Computed values

crystal	theory	remark	harmonic free energy of adsorption at 10 Pa and 200 °C [eV]	harmonic free energy of adsorption at 10 Pa and 300 °C [eV]	harmonic free energy of adsorption at 10 Pa and 400 °C [eV]
MoOF(ads) on Mo(111)	r²SCAN+rVV10//rev-vdW-DF2	the same calculation in rev-vdW-DF2 missed its lab check on binding energies	-5.23	-4.93	-4.64